crystal, symmetry, system, theory, remark, result, experiment
GeS2, P42/nmc, -, HSE06@PBE, -, theoretical E_gap 2.11 eV, GeS2 (phase not stated): band gap = 3.4 eV
α-lead(II) oxide, -, "isolated sheet, 3 layers", LDA, doubtful, hole conductivity effective mass (directional harmonic mean) 4.554 m0, -
GeSi, Iba2, "Si-site As, 25% As", RPBE, -, electronic density of states near the Fermi level (within about 0.4 eV) 0.289 states/eV per atom, -
PdTi2Zn, P4mm, "(110) surface plane, 6.8 Å film", PET-OMat-S (machine-learned potential), -, surface energy 1.59 J m⁻², -
La2O4Pb, Cmcm, -, HSE06@PBE, -, theoretical E_gap 3.81 eV, -
Al2NP, R3m, "(11-20) surface plane, 8.7 Å film", PBE, -, mean nearest-neighbor separation 1.997 Å; slab thickness d between the centres of the outermost atoms 8.038 Å; minimum nearest-neighbour distance 1.826 Å, -
Cs2O6Rb2SeW, P3, -, PET-OMat-S+D3(BJ) (machine-learned potential), -, Θ_D (elastic) 141.0 K, -
O6Pb2SnTi, P4mm, "Pb-site Ba (site 1 of 2), 1 in 8", PBE, -, a 3.889 Å; lattice parameter c 9.777 Å; average nearest-neighbor distance at the 4-coordinate dopant site 2.792 Å; volume change per atom 0.487 %, -